formula & space group & method & calculated band gap with spin-orbit coupling [eV] \\
\hline
Sc4Mg3Sn & R-3m & r²SCAN & 0.00 \\
La4SnBi2Se & P2/m & HSE06 & 0.00 \\
SrAu2Bi2 & I4/mmm & r2SCAN+rVV10 & 0.00 \\
Li2YSbO & P4/mmm & r²SCAN & 0.00 \\